[rVV10] C12H8N2Te4 [P-1]: V/N = 13.1 A^3/atom
[GGA-PBEsol] VHf2TaSi4 (vanadium hafnium tantalum silicide) [Pmmm], at 3 GPa: V/N = 15.2 A^3/atom
[GGA-PBEsol] Fe7Pd9 [I4/mmm], -0.5% biaxial strain in the (110) plane (remark: not the ground state): cell length a = 7.729 Å, c-axis lattice parameter = 7.154 Å, volumetric mass density = 10.48 g/cc, mean nearest-neighbour distance = 2.589 Å, shortest Pd–neighbor distance in the first coordination shell = 2.569 Å, largest Pd–ligand distance in the first coordination shell = 2.783 Å
[r²SCAN+D4] C6H4ClNO [P21] (remark: doubtful): me* = 4.20 m_e
[TPSS] Co3Ni [P-6m2], at 4 GPa: net spin moment = 1.39 Bohr magnetons per atom
[HISS+SOC] UCd2O5 (uranium cadmium oxide) [C2/c], +3% biaxial strain in the (001) plane, other dimensions held (remark: doubtful): directionally averaged hole effective mass (harmonic mean) = 2.733 m_e
[r²SCAN] ZnSc2GeN4 [I-42m]: theoretical Eg (direct) = 3.245 eV
[SevenNet-0 (machine-learned potential)] Ag-Sn compound Ag8Sn3 [C2/m] (remark: without LO-TO splitting): highest optical phonon frequency at Γ = 112 cm^-1
[HSEsol] Ni12AlP3 [P4/mmm]: V/N = 10.1 A^3/atom
[CHGNet 0.3.0 (machine-learned potential)] Lu-Ir-Co compound Lu2IrCo [P4/mmm]: V/N = 18.3 A^3/atom
[r²SCAN+D3(BJ)] α-Bi2SeO5 [Aem2], +4.5% biaxial strain in the (010) plane: total energy per atom referenced to zero strain = 16.57 meV/atom, mean in-plane normal stress in the tension-positive convention = 3.381 GPa
[GGA-PBEsol] Cr5Fe3 [Cmmm] (remark: without LO-TO splitting): highest optical phonon frequency at Γ = 343 cm^-1
[N12] SrHfTeO6 [P312]: G_VRH = 45.62 GPa, polycrystalline Young's modulus (Hill) = 118.0 GPa, c11 = 222.9 GPa, c12 = 109.3 GPa, c13 = 49.98 GPa
[vdW-DF-C09] HgO [P3221], -0.75% biaxial strain in the (10-10) plane: total energy per atom referenced to zero strain = 0.461 meV/atom, mean in-plane normal stress in the tension-positive convention = -0.668 GPa
[GGA-PBEsol] WC (tungsten carbide) [P4/nmm]: electronic density of states near the Fermi level (within about 0.2 eV) = 0.451 states/eV per atom, average vF = 7.500 10⁵ m/s
[GGA-PBEsol] Sr2LuAsO6 [C2/m]: static k value = 20.2
[GGA-PBEsol] Co-Cu-Al compound Co5CuAl4 [P4/mmm]: lowest zone-center optical phonon frequency (negative if imaginary) = 103.4 cm^-1
[r²SCAN] Mn-Rh-Ga compound MnRh5Ga6 [Immm]: electronic density of states near the Fermi level (within about 0.4 eV) = 0.327 states/eV per atom
[r²SCAN+D3(BJ)] CAl4Br6O [R3m], on the lattice of CAl4Cl6O: me* = 0.88 m_e
[HSE] Mg3Pd4Al2 [P-3m1], on the lattice of Mg3Pd4Hg2 (remark: doubtful): electronic density of states near the Fermi level (within about 0.2 eV) = 0.306 states/eV per atom
[SevenNet-0 (machine-learned potential)] Ag7Ga3 [C2/m]: G_VRH = 7.72 GPa, polycrystalline Young's modulus (Hill) = 22.40 GPa, VRH Poisson's ratio = 0.451, longitudinal sound speed in the polycrystalline material = 3.087 km s⁻¹, isotropic aggregate VS = 0.922 km s⁻¹, θD from the mean sound velocity = 120.2 K
[rev-vdW-DF2] ordered Nb0.5Ta0.5S0.25Se1.75 [P3m1]: electronic density of states near the Fermi level (within about 0.4 eV) = 0.509 states/eV per atom
[r²SCAN] ZrTa2C3 (zirconium tantalum carbide) [Immm]: cell length a = 3.207 Å, lattice parameter b = 4.547 Å, c-axis lattice parameter = 9.627 Å, volumetric mass density = 11.57 g/cc, mean nearest-neighbour distance = 2.247 Å
[HSE] CsHgN3O6 [R3], -4.5% biaxial strain in the (0001) plane, other dimensions held: theoretical band gap = 2.96 eV
[HSE06+D3(BJ)] SbO2IF8 [P21/c] (remark: without LO-TO splitting): highest optical phonon frequency at Γ = 882 cm^-1
[HSE06+D3(BJ)] Sc2Bi2Sb2Se9 [Cm]: theoretical band gap = 1.29 eV
[r²SCAN] ScGaF6 [R-3]: G_VRH = 35.79 GPa, polycrystalline Young's modulus (Hill) = 71.04 GPa, c11 = 62.65 GPa, c12 = -25.94 GPa, c13 = 21.55 GPa
[r²SCAN] Np-Ni compound NpNi2 [R-3m], +1.5% uniaxial strain along [0001], other dimensions held: electronic density of states near the Fermi level (within about 0.4 eV) = 1.149 states/eV per atom, total energy per atom referenced to zero strain = 2.429 meV/atom, uniaxial tensile stress (negative in compression) = 3.458 GPa
[PET-OMat-S (machine-learned potential)] AgInSTe [R3m]: bulk modulus B = 42 GPa
[SevenNet-0 (machine-learned potential)] Pr2CuN3 (praseodymium copper nitride) [Immm]: formation energy from the elements = -0.73 eV per atom
[LDA] FePb2C6As6 [P-31m] (remark: doubtful: it includes the strain energy of another functional's geometry): formation energy from the elements = 1.22 eV per atom
[PBE0] Cd2Mg4S5Se [P3m1], +1.5% shear strain between [11-20] and [0001]: theoretical band gap = 2.98 eV